Calculated properties

The ligand transfer F* + BCl3 → Cl* + BFCl2, which hands Cl to a top Al atom (originally bonded to 6 F) on six-coordinate site of α-AlF3(01-12) (1.92 nm² cell) was studied in ωB97M-V//r²SCAN+rVV10 (remark: r2SCAN+rVV10 missed its lab check on barriers; a lower path may exist), where its intrinsic activation energy (relative to the adsorbed reactant) equals 0.82 eV, its energy of the TS referenced to the separated reactants equals -0.25 eV and its energy barrier of the back reaction from an intermediate equals 0.61 eV.
CH3CH2O on the (0001) surface of ruthenium precovered with 9.8 oxygen atoms per nm² (1.02 nm² cell) was studied in rev-vdW-DF2, where its nearest-neighbour O_ads–Ru_surf distance equals 2.11 Å, its C–H bond length in the adsorbate equals 1.10 Å, its length of the C–C bond in the adsorbed state equals 1.51 Å and its C–O bond length in the adsorbate equals 1.46 Å.
inward diffusion of F at the Al-terminated θ-CuAl2(001) surface (the most weakly bound atom of an adsorbed layer of 5.5 F atoms/nm² (4 per cell), with the others left on the surface, from its most stable site up to 2.15 Å deep to that 2.15 to 5 Å deep) was studied in BEEF-vdW on rescaled rev-vdW-DF2 geometries (remark: not checked against measurements; not the effective barrier, as the route passes a lower minimum that would trap the atom), where its energy of the saddle point relative to the starting site, without zero-point energy equals 1.45 eV.
the reactant complex of the gas-phase protolysis MoH2(EtCp)2 + HCOOH → MoH(EtCp)2(HCOO) + H2 (singlet) was studied in r²SCAN-D4//ωB97X-D3(BJ) (remark: not checked against measurements), where its ΔH(298 K) relative to separated reactants equals -40.3 kJ/mol.